VFe2Rh in I4/mmm by DFT (PBEsol) (remark: doubtful) -> magnetic moment per atom 0.48 Bohr magnetons per atom
MgPrZn in P-62m by r²SCAN+SOC -> magnetic moment per atom 0.92 Bohr magnetons per atom
CuNiO2 in C2/m, -1% biaxial strain in the (001) plane by r²SCAN+SOC (remark: doubtful) -> magnetic moment per atom 0.25 Bohr magnetons per atom
CoCu2In2 in P3m1, under an applied pressure of 8 GPa by BLYP (remark: doubtful) -> magnetic moment per atom 0.05 Bohr magnetons per atom
GdVO4 in P4/nbm, -1% uniaxial strain along [110] by PBEsol+U -> magnetic moment per atom 1.17 Bohr magnetons per atom
Sr2MnSnO6 in I4/m, +2.4% isotropic strain within the (001) plane by HSE06 hybrid DFT -> magnetic moment per atom 0.30 Bohr magnetons per atom
CaMnF6 in R-3, +1% isotropic strain within the (0001) plane by r2SCAN meta-GGA -> magnetic moment per atom 0.38 Bohr magnetons per atom
FeGa in Pm-3m by DFT-LDA -> magnetic moment per atom 0.31 Bohr magnetons per atom
PdRuF6 in R-3 by PBEsol+SOC (remark: doubtful: a missing or small moment may come from starting with too little spin, or none) -> magnetic moment per atom 0.19 Bohr magnetons per atom
L10 IrMn in P4/mmm, +3.6% shear strain between [110] and [001] by DFT (PBEsol) -> magnetic moment per atom 0.00 Bohr magnetons per atom
Co3In2B2 in Cmmm by DFT (PBEsol) -> magnetic moment per atom 0.02 Bohr magnetons per atom
CuNiGe3O8 in Cm, -2.25% biaxial (100) strain at constant perpendicular cell length by HSE06 hybrid DFT (remark: doubtful: two programs disagree under PBEsol) -> magnetic moment per atom 0.23 Bohr magnetons per atom